scalar-relativistic r2SCAN predicts that an isolated pair of neutral Cd and Lu atoms (lowest electronic state found, relative to the separate atoms) (remark: not checked against measurements) has a pair potential V(r) at r = 0.9 Å of 396.4 eV, a pair potential V(r) at r = 1 Å of 245.2 eV, a pair potential V(r) at r = 1.1 Å of 156.6 eV, a pair potential V(r) at r = 1.2 Å of 102.4 eV, a pair potential V(r) at r = 1.3 Å of 67.86 eV and a pair potential V(r) at r = 1.4 Å of 45.41 eV.

r2SCAN+rVV10 gives baddeleyite-type (P21/c) Hf<sub>0.75</sub>Zr<sub>0.25</sub>O<sub>2</sub> with 4.69% of O sites left empty and no charge compensation of the vacancies (0 GPa, Hf<sub>24</sub>Zr<sub>8</sub>O<sub>61</sub> quasirandom supercell, single configuration) an effective coordination number of Hf of 6.6, a mean bond length of hafnium atoms of 2.126 angstrom, an effective coordination number of Zr of 5.8, a mean bond length of zirconium atoms of 2.129 angstrom, an effective coordination number of O of 3.4 and a mean bond length of oxygen atoms of 2.128 angstrom.

PBE0-D3(BJ)/SMD//B3LYP-D4 with no outer waters and a literature proton hydration energy gives the aqueous equilibrium [Cd(OH)3(H2O)]⁻ ⇌ [Cd(OH)4]²⁻ + H⁺ (remark: the same calculation in ωB97M-V/SMD missed its lab check; the method's mean absolute error on like measurements is 4.1 log units; a structure keeps a stray imaginary mode) a −log₁₀ K<sub>a</sub> (T = 25 °C) of 19.3.

ωB97M-V//ωB97X-D3(BJ) predicts that gaseous IrI4⁺ (cation of: iridium tetraiodide) has a GS spin multiplicity of 1.

HSE06 on r2SCAN geometries predicts that ZnO (P63mc) with B on 2.78% of the Zn sites (1.2×10²¹ cm⁻³) (periodic array of neutral dopants, at the undoped r2SCAN lattice, no spin-orbit coupling) (remark: this method missed its lab check) has a c-axis electron conductivity mass of the pristine host under equivalent rigid-band n-type doping of 0.435 mₑ and a conductivity effective mass perpendicular to c (pristine host, rigid-band model, same electron density) of 0.453 mₑ.

r2SCAN-D4//ωB97X-D3(BJ) predicts that gaseous BaS (name: barium monosulfide) (remark: not checked against measurements) has a vertical ionisation energy (VIE) of 6.65 eV, an IP_ad of 6.42 eV, a vertical electron affinity EA_v of 0.72 eV, an adiabatic electron affinity (EA_a) of 0.81 eV and a vertical photodetachment energy of the anion of 0.80 eV.

HSE06 gives a hafnium atom occupying a zirconium lattice site (Hf<sub>Zr</sub>) in polar orthorhombic zirconium(IV) oxide (chemical potentials referenced to the elemental phases) (remark: a hybrid suits this metal reservoir poorly; not checked against measurements) a formation energy ΔE<sub>f</sub> with the Fermi level at the center of the bandgap of -0.10 eV, a most stable charge state with the Fermi level at midgap of 0.00 e, an energy of formation for net charge +2 with the electron chemical potential at the VBM of -1.57 eV and an energy of formation for net charge 0 with the electron chemical potential at the VBM of -0.10 eV.

PBE0-D3(BJ)//ωB97X-D3(BJ) gives the gas-phase dissociative ionization e⁻ + Sn(vinyl)3 → Sn(vinyl)2⁺ + C2H3 + 2 e⁻ (remark: not checked against measurements) a minimum energy thermochemically required for the reaction at 0 K of 9.47 eV.